Q: What does RPBE//rev-vdW-DF2 give for the reaction SiCl2CH3* → CH3* + SiCl2* on Ir(111)?
A: The activation barrier from the adsorbed reactant is 0.78 eV.

Task: estimate the RPBE//rev-vdW-DF2 result for CHNH2(a) → NH2(a) + CH(a), CoAl(110), Al/Co termination.
Answer: activation barrier from the adsorbed reactant 0.49 eV

Task: estimate the optB88-vdW//rev-vdW-DF2 result for COOH(ads) → CO(ads) + OH(ads) on Al3Ti(110) with Al termination (remark: the same calculation in rev-vdW-DF2 missed its lab check).
Answer: activation barrier from the adsorbed reactant 0.32 eV

Task: estimate the optB88-vdW//rev-vdW-DF2 result for the reaction RhO(Cp)* → RhO* + (Cp)* on Rh(111) (remark: the same calculation in rev-vdW-DF2 missed its lab check; DFT didn't follow the whole path).
Answer: activation barrier from the adsorbed reactant 0.86 eV

Task: estimate the r2SCAN+rVV10//rev-vdW-DF2 result for the reaction Ta((CH3)3CNH)(NH3)* → Ta((CH3)3CNH2)(NH2)* on N-terminated ε-TaN(10-11) (remark: the same calculation in rev-vdW-DF2 missed its lab check).
Answer: activation barrier from the adsorbed reactant 1.10 eV

Q: What does optB88-vdW//rev-vdW-DF2 give for the reaction SiFCH3* → CH3* + SiF* on Mo(110) (remark: the same calculation in rev-vdW-DF2 missed its lab check)?
A: The activation barrier from the adsorbed reactant is 0.32 eV.

Task: estimate the RPBE//rev-vdW-DF2 result for the bond scission of adsorbed CHCCHCHCCH that gives CHCCHCHCC* and H* on ruthenium (10-11).
Answer: activation barrier from the adsorbed reactant 0.65 eV and energy of the transition state relative to the gas-phase reactant -4.25 eV

Q: What does rev-vdW-DF2 give for the dissociation of adsorbed AlCl into adsorbed Al and Cl on W(110) (remark: this method missed its lab check; DFT didn't follow the whole path)?
A: The activation barrier from the adsorbed reactant is 0.40 eV and the energy of the transition state relative to the gas-phase reactant is -2.42 eV.

Q: What does r2SCAN+rVV10//rev-vdW-DF2 give for CH3C(CH2)(CH3)N* → CH3C(CH2)CH3* + N* on the Si-terminated Mo3Si(110) surface (remark: the same calculation in rev-vdW-DF2 missed its lab check)?
A: The activation barrier from the adsorbed reactant is 1.17 eV.

Task: estimate the RPBE//rev-vdW-DF2 result for the reaction cod* → cyclo[CH2CH2CHCHCH2CHCHCH]* + H* on Al-terminated θ-CuAl2(001) (cod: 1,5-cyclooctadiene).
Answer: activation barrier from the adsorbed reactant 1.48 eV and energy of the transition state relative to the gas-phase reactant 1.20 eV

Task: estimate the optB88-vdW//rev-vdW-DF2 result for the reaction Rh(PF3)2* → Rh(PF3)* + PF3* on Al/Rh-terminated RhAl(110) (remark: the same calculation in rev-vdW-DF2 missed its lab check; an earlier saddle may be higher).
Answer: activation barrier from the adsorbed reactant 0.68 eV

Task: estimate the optB88-vdW//rev-vdW-DF2 result for the reaction Mo(N(CH3)2)2* → Mo(CH3NCH2)(N(CH3)2)* + H* on Si-terminated tetragonal MoSi2(112) (remark: the same calculation in rev-vdW-DF2 missed its lab check; the barrier may be too low, as DFT didn't follow the whole path).
Answer: activation barrier from the adsorbed reactant 0.72 eV

Q: What does rev-vdW-DF2 give for the reaction NbHCp2* → NbH(Cp)* + (Cp)* on Si-terminated NbSi2(10-12) (remark: this method missed its lab check; the barrier may be far too high, as the path may not begin at the reactant's lowest pose; the saddle is mainly another motion than the bond's breaking)?
A: The activation barrier from the adsorbed reactant is 1.23 eV.

Q: What does RPBE//rev-vdW-DF2 give for the reaction CH3C(CH2)CH3* → CH3C(CH2)CH2* + H* on Al-terminated RuAl(100) precovered with 1.9 tmm per nm² (1.07 nm² cell, tmm: trimethylenemethane) (remark: the reactant is unbound in this method, so this means little)?
A: The activation barrier from the adsorbed reactant is 1.04 eV.

Task: estimate the rev-vdW-DF2 result for the bond scission of adsorbed CF3C(O)2CHC(CF3)O that gives CF2C(O)CHC(CF3)(O)O* and F* on copper (111) (remark: this method missed its lab check).
Answer: activation barrier from the adsorbed reactant 1.04 eV

Task: estimate the rev-vdW-DF2 result for the reaction Mo(N(CH3)2)2N* → Mo(N(CH3)2)N* + N(CH3)2* on Mo/N-terminated β-Mo2N(001) (remark: this method missed its lab check).
Answer: activation barrier from the adsorbed reactant 1.54 eV